Q: What does DFT (PBE) give for Ba substituting for La (next to 2 C) in La6In2CO [P4/mmm] (16.7% Ba)?
A: The density of states within about 0.4 eV of the Fermi level is 0.703 states/eV per atom.